Formula	System	Functional	Remark	Nuclear quadrupole coupling constant C_Q of ¹⁷O [MHz]	Quadrupole asymmetry parameter η
glassy InGaZnO4	O atom (bonded to 2 Ga and 1 Zn; 3.86 Å from the defect) at interstitial H (charge +1; as a hydroxyl; nearest metals Zn at 2.4 Å, Zn at 2.5 Å, Zn at 2.5 Å, In at 2.7 Å and Ga at 2.9 Å)	r2SCAN	such values missed their lab check; a learned potential made the glass	4.74	0.29